Simulation summary

Q: What does DFT (r2SCAN) give for the (110) surface plane of ZrVNi$_{4}$ (F-43m, #216)?
A: The surface energy σ is 2.41 J m-2.

Q: What does DFT (r2SCAN) give for the (121) surface plane of cementite-type triiron boride?
A: The surface energy σ is 2.73 J m-2.

Task: estimate the DFT (r2SCAN) result for the (131) surface plane of Ti$_{3}$BO (Cmcm, #63).
Answer: surface energy σ 2.29 J m-2

Task: estimate the DFT (r2SCAN) result for the (100) surface plane of MoSn$_{15}$Ge$_{16}$Si$_{31}$As (P1, #1).
Answer: surface energy σ 1.00 J m-2